First-principles data

interstitial O at the asymmetric 53° grain boundary (12 -10 -2 3)/(-4 -6 10 13) in hcp Ru, site ranked 1 of 161 from the most stable by a learned potential, 0.77 solute atoms per nm² / r2SCAN (remark: not checked against measurements) / segregation energy from its most stable site in bulk Ru (negative if bound) -2.54 eV